First-principles data

Formula; Space group; Case; Theory; Remark; Result
an extra Nb atom in amorphous MoN; -; relaxed from the largest voids, mean over sites; r2SCAN; a learned potential made the glass; "electrons lost by Nb at its resting site (Bader analysis) 1.81 e; Bader atomic volume of Nb in the relaxed resting position 11.3 Å3; magnetic moment of Nb at rest (not at a saddle point) 0 μ_B; nearest-neighbour distance from Nb at its equilibrium position 2.07 angstrom"
Ti3SiC2; P63/mmc; Nb migration by the interstitial mechanism; r2SCAN; -; "Bader charge of Nb in the lowest-energy configuration 1.41 e; μ(Nb) in the lowest-energy state 0.02 μ_B; defect relaxation volume in the ground state 16.5 Å3; nearest niobium-carbon separation in the lowest-energy state 2.15 angstrom; nearest niobium-silicon separation in the lowest-energy state 2.71 angstrom"
titanium monosilicide; Pnma; Nb dopant on a Ti site; r2SCAN; -; "net Bader charge of niobium 0.86 e; local magnetic moment on Nb 0 μ_B; defect relaxation volume 1.1 Å3; minimum Nb-Si distance 2.58 angstrom; minimum Nb-Ti distance 3.18 angstrom"
Nb substituted at the Ti position in non-crystalline Ti35Al15N50; -; unweighted average over sites; r2SCAN; a learned potential made the glass; "Nb Bader charge 1.66 e; Nb Bader volume 13.9 Å3; Nb magnetic moment 0 μ_B; separation of the niobium atom from its closest neighbor 2.00 angstrom"